formula, symmetry, theory, result
lithium nickel cobalt oxide (Li5Ni4CoO10), #12, r2SCAN+U, closest Ni–O contact distance 1.88 Å; closest Co–O contact distance 1.91 Å; closest Li–O contact distance 1.99 Å
LaYTi, P4/nmm, r2SCAN, Ti–Ti nearest-neighbor distance 2.78 Å; closest Y–Ti contact distance 3.18 Å; La–La nearest-neighbor distance 3.61 Å
Rb2K3AgP2, P63/mmc, r2SCAN+rVV10, closest Ag–P contact distance 2.41 Å; closest K–P contact distance 3.18 Å; closest K–Ag contact distance 3.34 Å; closest Rb–P contact distance 3.36 Å
YScAgAl, F-43m, r2SCAN, closest Sc–Ag contact distance 3.06 Å; closest Y–Al contact distance 3.06 Å
Li2Mg[B6O7(OH)6]2·2H2O, #2, r2SCAN+rVV10, closest H–O contact distance 0.97 Å; closest B–O contact distance 1.36 Å; closest Li–O contact distance 1.89 Å; closest Mg–O contact distance 2.00 Å
KTl2YCl6, P21/c, r2SCAN+rVV10, closest Y–Cl contact distance 2.63 Å; closest K–Cl contact distance 3.02 Å; closest Tl–Cl contact distance 3.09 Å
calcium ytterbium iron nitride (CaYbFeN2), #12, r2SCAN, closest Fe–N contact distance 1.88 Å; closest Yb–N contact distance 2.33 Å; closest Ca–N contact distance 2.35 Å
Ag3Sn intermetallic, #44, r2SCAN, closest Ag–Sn contact distance 2.91 Å; Ag–Ag nearest-neighbor distance 2.93 Å
MnFe4B2P, #140, r2SCAN, B–B nearest-neighbor distance 1.83 Å; closest Fe–B contact distance 2.16 Å; closest Mn–B contact distance 2.21 Å; closest Fe–P contact distance 2.34 Å
Ca2Pd3Ga9 intermetallic, #15, r2SCAN, closest Pd–Ga contact distance 2.58 Å; closest Ca–Ga contact distance 3.02 Å
Ce(SO4)(OH), P21/c, r2SCAN+U, closest H–O contact distance 0.97 Å; closest S–O contact distance 1.46 Å; closest Ce–O contact distance 2.41 Å
cesium potassium copper bromide (Cs2KCu2Br6), #12, r2SCAN+rVV10, closest Cu–Br contact distance 2.32 Å; closest K–Br contact distance 3.17 Å; closest Cs–Br contact distance 3.60 Å
neodymium manganese copper phosphide (Nd2Mn3Cu9P7), #174, r2SCAN, closest Cu–P contact distance 2.33 Å; closest Mn–P contact distance 2.47 Å; closest Nd–P contact distance 2.96 Å
copper gold silicide (Cu2Au5Si), #63, r2SCAN, closest Cu–Si contact distance 2.43 Å; closest Au–Si contact distance 2.44 Å; closest Cu–Au contact distance 2.72 Å
lanthanum magnesium telluride (La2MgTe4), #122, r2SCAN+rVV10, closest Mg–Te contact distance 2.95 Å; closest La–Te contact distance 3.15 Å
GdYC2I2, #8, r2SCAN+rVV10, C–C nearest-neighbor distance 1.32 Å; closest Y–C contact distance 2.34 Å; closest Gd–C contact distance 2.37 Å; closest Y–I contact distance 3.09 Å; closest Gd–I contact distance 3.11 Å
Y5Rh2Sn, I4/mcm, r2SCAN, closest Y–Rh contact distance 2.89 Å; closest Y–Sn contact distance 3.30 Å
scandium cobalt indium germanide (Sc3CoIn3Ge2), #189, r2SCAN, closest Co–In contact distance 2.65 Å; closest In–Ge contact distance 2.71 Å; closest Sc–Co contact distance 2.80 Å
Rh6ZnGa5 intermetallic, #65, r2SCAN, closest Rh–Ga contact distance 2.57 Å; closest Rh–Zn contact distance 2.61 Å
YSc2Ir intermetallic, #63, r2SCAN, closest Sc–Ir contact distance 2.71 Å; closest Y–Ir contact distance 2.95 Å
Fr2AmCl6, I4/mmm, r2SCAN+rVV10, closest Am–Cl contact distance 2.58 Å; closest Fr–Cl contact distance 3.73 Å
mercury zinc nickel fluoride (HgZnNiF6), #163, r2SCAN+U, closest Ni–F contact distance 2.00 Å; closest Zn–F contact distance 2.03 Å; closest Hg–F contact distance 2.32 Å
barium scandium gold antimonide (BaScAu2Sb2), #164, r2SCAN+rVV10, closest Au–Sb contact distance 2.73 Å; closest Sc–Au contact distance 2.99 Å; closest Ba–Sb contact distance 3.49 Å
barium bismuth sulfide (Ba7BiS5), #63, r2SCAN+rVV10, closest Ba–S contact distance 3.10 Å; closest Ba–Bi contact distance 3.49 Å
PuMgRuRh intermetallic, #216, r2SCAN, closest Mg–Ru contact distance 2.82 Å; closest Pu–Rh contact distance 2.82 Å; closest Pu–Ru contact distance 2.82 Å
potassium indium tin selenide (K2In2SnSe6), #12, r2SCAN+rVV10, closest Sn–Se contact distance 2.70 Å; closest In–Se contact distance 2.76 Å; closest K–Se contact distance 3.28 Å
cesium lithium arsenide (CsLi2As), #59, r2SCAN+rVV10, closest Li–As contact distance 2.60 Å; closest Cs–Li contact distance 3.51 Å
rubidium potassium indium iodide (Rb2K3InI6), #12, r2SCAN+rVV10, closest K–I contact distance 3.48 Å; closest In–I contact distance 3.53 Å; closest Rb–I contact distance 3.59 Å
LaPt3Au9 intermetallic, #12, r2SCAN, closest Pt–Au contact distance 2.71 Å; Au–Au nearest-neighbor distance 2.72 Å; closest La–Au contact distance 3.15 Å
ZnH2C4O4, C2/c, r2SCAN, closest H–C contact distance 1.08 Å; closest C–O contact distance 1.26 Å; closest Zn–O contact distance 1.94 Å
LiSrEuTeO6, #7, r2SCAN, closest Te–O contact distance 1.92 Å; closest Li–O contact distance 2.08 Å; closest Eu–O contact distance 2.33 Å; closest Sr–O contact distance 2.48 Å
C11H13Cl2N3OPt, P-1, r2SCAN+rVV10, closest N–H contact distance 1.03 Å; closest H–C contact distance 1.08 Å; closest C–O contact distance 1.23 Å; N–N nearest-neighbor distance 1.33 Å; closest N–C contact distance 1.34 Å; closest N–Pt contact distance 1.97 Å